Simulation summary

- the aqueous cleavage of the Si-N bond of Si(NH2)3-NHSiH3 (a cluster model of silicon nitride) by water (helped by acetic acid), 3 further explicit waters, etchant at 1 mol/L, associative path: ωB97M-V/SMD//B3LYP-D4 (remark: this method missed its lab check; the change with temperature is unreliable; ωB97M-V's Si-N barriers are far below those from measured etch rates) Gibbs energy barrier at 80 °C (largest rise from the reactants or any minimum reached first) 36.0 kJ/mol, log10 of the Eyring rate per bond in s⁻¹ (80 °C, 1 mol/L of etchant) 7.5
- adsorbed BCl2 on Mo(321) with preadsorbed B at 23.4 atoms/nm², lateral cell area: 1.11 nm²: optB88-vdW//rev-vdW-DF2 (remark: the same calculation in rev-vdW-DF2 missed its lab check on clean surfaces; the layer has a lower arrangement that the search missed) formation energy (against HCl(g), BH3(g) and H2(g)) -2.81 eV